Simulation summary

At the HSE06 level, Li2NiO2 (No. 71) shows a theoretical band gap of 3.8 eV.